Compound	System	Theory	Centre-to-ligand Nb–C distance [angstrom]	Minimum Nb–Cl distance between central atom and ligand [angstrom]	Maximum Nb–Cl distance (central atom to ligand) [angstrom]	Minimum C-Nb-Cl angle [deg]	max. bond angle C-Nb-Cl [deg]	Smallest ∠(Cl–Nb–Cl) [deg]
gaseous Nb(tBu)Cl4⁻	doublet, anion of: (tert-butyl)tetrachloroniobium	ωB97X-D3(BJ)	2.160	2.337	2.418	94	119	87